[HSE06+D3] AgScS2 (R3m, #160): magnetization M = 0.0 μ_B/atom